* Ba3La3ScTe8 [R-3m, No. 166]: r²SCAN+rVV10 average atomic basin volume of barium from Bader analysis 29.6 Å³, average atomic basin volume of lanthanum from Bader analysis 24.5 Å³, average atomic basin volume of scandium from Bader analysis 12.9 Å³, average atomic basin volume of tellurium from Bader analysis 50.0 Å³
* KAg2ZnF5 [Immm, No. 71]: DFT-r2SCAN average atomic basin volume of potassium from Bader analysis 18.9 Å³, average atomic basin volume of silver from Bader analysis 20.0 Å³, average atomic basin volume of zinc from Bader analysis 8.0 Å³, average atomic basin volume of fluorine from Bader analysis 13.1 Å³
* CaAu2Ge2 [I4/mmm]: DFT-r2SCAN average atomic basin volume of calcium from Bader analysis 14.6 Å³, average atomic basin volume of gold from Bader analysis 24.2 Å³, average atomic basin volume of germanium from Bader analysis 19.7 Å³
* YNi5P3 [Cmcm, No. 63]: DFT-r2SCAN average atomic basin volume of yttrium from Bader analysis 15.0 Å³, average atomic basin volume of nickel from Bader analysis 11.0 Å³, average atomic basin volume of phosphorus from Bader analysis 15.3 Å³
* BaIn6Br8 [P-3, No. 147]: r²SCAN+rVV10 average atomic basin volume of barium from Bader analysis 29.3 Å³, average atomic basin volume of indium from Bader analysis 28.4 Å³, average atomic basin volume of bromine from Bader analysis 36.6 Å³
* MnFe2NiN [P4/mmm]: DFT-r2SCAN average atomic basin volume of manganese from Bader analysis 10.6 Å³, average atomic basin volume of iron from Bader analysis 10.9 Å³, average atomic basin volume of nickel from Bader analysis 14.6 Å³, average atomic basin volume of nitrogen from Bader analysis 8.6 Å³
* C18H13AuFP [P-1, No. 2]: r²SCAN+rVV10 average atomic basin volume of gold from Bader analysis 30.4 Å³, average atomic basin volume of carbon from Bader analysis 11.5 Å³, average atomic basin volume of phosphorus from Bader analysis 10.0 Å³, average atomic basin volume of hydrogen from Bader analysis 6.4 Å³, average atomic basin volume of fluorine from Bader analysis 15.1 Å³
* Ca2CuAu3Ge4 [P-4m2, No. 115]: DFT-r2SCAN average atomic basin volume of calcium from Bader analysis 14.2 Å³, average atomic basin volume of copper from Bader analysis 15.5 Å³, average atomic basin volume of gold from Bader analysis 25.6 Å³, average atomic basin volume of germanium from Bader analysis 19.2 Å³
* TlV(SO4)2 [R-3]: r²SCAN+U average atomic basin volume of thallium from Bader analysis 30.7 Å³, average atomic basin volume of vanadium from Bader analysis 8.0 Å³, average atomic basin volume of sulfur from Bader analysis 3.5 Å³, average atomic basin volume of oxygen from Bader analysis 15.0 Å³
* Mg2Sc3TiS8 [R-3m, No. 166]: DFT-r2SCAN average atomic basin volume of magnesium from Bader analysis 6.5 Å³, average atomic basin volume of scandium from Bader analysis 10.0 Å³, average atomic basin volume of titanium from Bader analysis 10.0 Å³, average atomic basin volume of sulfur from Bader analysis 30.5 Å³
* Zr8Ni21 [P-1, No. 2]: DFT-r2SCAN average atomic basin volume of zirconium from Bader analysis 12.8 Å³, average atomic basin volume of nickel from Bader analysis 13.4 Å³
* SrCaSi2 [Pmc21, No. 26]: DFT-r2SCAN average atomic basin volume of strontium from Bader analysis 20.6 Å³, average atomic basin volume of calcium from Bader analysis 16.0 Å³, average atomic basin volume of silicon from Bader analysis 33.1 Å³
* Ba2Pd3Ga [Cmcm, No. 63]: DFT-r2SCAN average atomic basin volume of barium from Bader analysis 28.6 Å³, average atomic basin volume of palladium from Bader analysis 27.7 Å³, average atomic basin volume of gallium from Bader analysis 17.4 Å³
* Sc2PtSi [P21/m]: DFT-r2SCAN average atomic basin volume of scandium from Bader analysis 11.1 Å³, average atomic basin volume of platinum from Bader analysis 28.5 Å³, average atomic basin volume of silicon from Bader analysis 24.3 Å³
* NaICl6 [C2/c, No. 15]: r²SCAN+rVV10 average atomic basin volume of sodium from Bader analysis 10.3 Å³, average atomic basin volume of iodine from Bader analysis 16.9 Å³, average atomic basin volume of chlorine from Bader analysis 31.6 Å³
* Sc4Ni3 [C2/m, No. 12]: DFT-r2SCAN average atomic basin volume of scandium from Bader analysis 13.3 Å³, average atomic basin volume of nickel from Bader analysis 25.0 Å³
* Rb3CuCd2Cl9 [C2/m]: r²SCAN+U+rVV10 average atomic basin volume of rubidium from Bader analysis 28.0 Å³, average atomic basin volume of copper from Bader analysis 10.6 Å³, average atomic basin volume of cadmium from Bader analysis 15.3 Å³, average atomic basin volume of chlorine from Bader analysis 29.7 Å³
* LaIrIn4Ga [P4/mmm, No. 123]: DFT-r2SCAN average atomic basin volume of lanthanum from Bader analysis 22.6 Å³, average atomic basin volume of iridium from Bader analysis 24.9 Å³, average atomic basin volume of indium from Bader analysis 23.0 Å³, average atomic basin volume of gallium from Bader analysis 24.6 Å³
* Pb2Cu(AsO4)2 [C2/m]: r²SCAN+U average atomic basin volume of lead from Bader analysis 22.2 Å³, average atomic basin volume of copper from Bader analysis 13.5 Å³, average atomic basin volume of arsenic from Bader analysis 7.8 Å³, average atomic basin volume of oxygen from Bader analysis 15.7 Å³
* LaAgCu2F8 [I-4, No. 82]: r²SCAN+U average atomic basin volume of silver from Bader analysis 18.1 Å³, average atomic basin volume of lanthanum from Bader analysis 17.4 Å³, average atomic basin volume of copper from Bader analysis 11.7 Å³, average atomic basin volume of fluorine from Bader analysis 13.6 Å³
* K5Eu2Si4O13F [P21/m, No. 11]: DFT-r2SCAN average atomic basin volume of potassium from Bader analysis 19.2 Å³, average atomic basin volume of europium from Bader analysis 15.3 Å³, average atomic basin volume of silicon from Bader analysis 2.8 Å³, average atomic basin volume of oxygen from Bader analysis 17.3 Å³, average atomic basin volume of fluorine from Bader analysis 15.5 Å³
* LiHfAl6 [P4/mmm]: DFT-r2SCAN average atomic basin volume of lithium from Bader analysis 3.3 Å³, average atomic basin volume of hafnium from Bader analysis 17.1 Å³, average atomic basin volume of aluminum from Bader analysis 18.4 Å³
* Ce3Pt3In2Sn [Amm2]: DFT-r2SCAN average atomic basin volume of cerium from Bader analysis 20.7 Å³, average atomic basin volume of platinum from Bader analysis 26.7 Å³, average atomic basin volume of indium from Bader analysis 21.3 Å³, average atomic basin volume of tin from Bader analysis 23.1 Å³
* Eu6AsO12 [R-3, No. 148]: DFT-r2SCAN average atomic basin volume of europium from Bader analysis 14.9 Å³, average atomic basin volume of arsenic from Bader analysis 6.4 Å³, average atomic basin volume of oxygen from Bader analysis 13.8 Å³
* Cr4USe8 [R-3m, No. 166]: DFT-r2SCAN average atomic basin volume of chromium from Bader analysis 10.7 Å³, average atomic basin volume of uranium from Bader analysis 21.0 Å³, average atomic basin volume of selenium from Bader analysis 29.8 Å³
* Sr2BiPuO6 [C2/m, No. 12]: r²SCAN+U average atomic basin volume of strontium from Bader analysis 17.7 Å³, average atomic basin volume of bismuth from Bader analysis 17.2 Å³, average atomic basin volume of plutonium from Bader analysis 14.7 Å³, average atomic basin volume of oxygen from Bader analysis 15.3 Å³
* Sr2RuZn6 [P-3m1, No. 164]: DFT-r2SCAN average atomic basin volume of strontium from Bader analysis 18.5 Å³, average atomic basin volume of ruthenium from Bader analysis 24.3 Å³, average atomic basin volume of zinc from Bader analysis 19.6 Å³
* PtAlRhO6 [P-31c, No. 163]: DFT-r2SCAN average atomic basin volume of platinum from Bader analysis 11.8 Å³, average atomic basin volume of aluminum from Bader analysis 3.1 Å³, average atomic basin volume of rhodium from Bader analysis 10.7 Å³, average atomic basin volume of oxygen from Bader analysis 10.5 Å³
* LaCoIn5 [P4/mmm]: DFT-r2SCAN average atomic basin volume of lanthanum from Bader analysis 22.8 Å³, average atomic basin volume of cobalt from Bader analysis 16.4 Å³, average atomic basin volume of indium from Bader analysis 25.1 Å³
* BaMgAu4Zn2 [R-3m, No. 166]: DFT-r2SCAN average atomic basin volume of barium from Bader analysis 27.7 Å³, average atomic basin volume of magnesium from Bader analysis 5.6 Å³, average atomic basin volume of gold from Bader analysis 26.6 Å³, average atomic basin volume of zinc from Bader analysis 14.4 Å³
* PdAu2Bi [F-43m, No. 216]: DFT-r2SCAN average atomic basin volume of palladium from Bader analysis 17.6 Å³, average atomic basin volume of gold from Bader analysis 19.9 Å³, average atomic basin volume of bismuth from Bader analysis 20.0 Å³
* ZrFeAs2 [P4/nmm, No. 129]: DFT-r2SCAN average atomic basin volume of zirconium from Bader analysis 13.9 Å³, average atomic basin volume of iron from Bader analysis 12.6 Å³, average atomic basin volume of arsenic from Bader analysis 20.5 Å³